Computed values

| Crystal | System | Functional | Remark | Result |
|---|---|---|---|---|
| SiMe3(NHSiMe3) adsorbed on hydroxylated monoclinic ZrO2(-111), with 4.5 bridging OH per nm² | adsorbed without dissociation, 0.75/nm² | r2SCAN+rVV10 | a bond of the surface opens | net Bader charge on the adsorbate 0.06 e; vacuum level shift on adsorption -0.37 eV |
| Si/Sn co-doped tetragonal ZrO2 (P42/nmc) with 6.25% Si and 6.25% Sn on the cation sites | zero external stress, random alloy modelled by one Zr28Si2Sn2O64 SQS | HSE06 hybrid DFT | not checked against measurements; the tetragonal cell is distorted, and is tetragonal only on average | calculated band gap (counting any defect levels) 5.31 eV |
| wurtzite AlN, 180° domain wall, (31-40) wall plane | stepped IDB* (a kink each 3½ cells), propagating through movement of those kinks, under -2% c-plane biaxial strain | r2SCAN meta-GGA | not checked against measurements | wall energy 298.2 mJ/m²; barrier for the whole wall to move one step 181.0 mJ/m²; change in polarization across the wall 288.5 μC/cm² |
| V–Ba pair (neutral atoms, isolated) | state: lowest found, energy reference: free atoms | scalar-relativistic LDA | not checked against measurements | interaction energy (0.3 Å apart) 8022.1 eV; interaction energy (0.35 Å apart) 5418.9 eV; interaction energy (0.4 Å apart) 3820.8 eV; interaction energy (0.45 Å apart) 2759.8 eV; interaction energy (0.5 Å apart) 1995.0 eV; interaction energy (0.6 Å apart) 1077.1 eV |
| SiH3SiH2 coadsorbed with a pre-existing CH3CH(CH3)O adlayer (4.4 per nm²) on Si-terminated C54-TiSi2(111) | slab area 1.36 × 10⁻¹⁴ cm² per cell | optB88-vdW//rev-vdW-DF2 | the same calculation in rev-vdW-DF2 missed its lab check on clean surfaces; the surface itself rearranges; the layer rearranges into a higher form than its reference, and a lower one may exist; an adsorbed state may be short-lived; the layer has a lower arrangement that the search missed; the search may have missed a lower arrangement of the layer | formation energy (against SiH4(g) and H2(g)) 0.65 eV; change in adsorption energy from the clean surface (positive if weaker) 1.13 eV |
| B solute at the (10-12)[1-210] STGB in hcp Ru | interstitial, 5.84 solute atoms/nm² | LAK + Landauer transport | the same calculation in r2SCAN missed its lab check on pure metals' clean boundaries; the solute changed the boundary's structure; may not be converged | specific resistance added to the clean boundary's 0.019 fΩ m²; specific resistance 0.569 fΩ m²; mean electron reflection probability 49.9 %; Landauer conductance per area 0.8764 ×10¹⁵ S/m² |
| Y/Ta co-doped tetragonal HfO2 (P42/nmc) with 12.5% Y and 12.5% Ta on the cation sites | zero external stress, random alloy modelled by one Hf24Y4Ta4O64 SQS | r2SCAN+rVV10 | not checked against measurements; the tetragonal cell is distorted, and is tetragonal only on average | Hill bulk modulus 207 GPa; Hill shear modulus 55 GPa |
| the aqueous cleavage of the Si-H bond of SiH2(SiH3)-H (a cluster model of silicon) by HF | 3 further explicit waters, etchant at 1 mol/L, direct path with no adduct | r2SCAN-D4/SMD//B3LYP-D4 | this method missed its lab check | Gibbs energy of the reactant complex relative to the separated reactants (25 °C) 27.4 kJ/mol; Gibbs energy of the transition state relative to the separated reactants (Si-F forms, Si-H breaks and 4 H transfers, 25 °C) 76.4 kJ/mol; Gibbs energy of the product complex relative to the separated reactants (25 °C) -33.5 kJ/mol |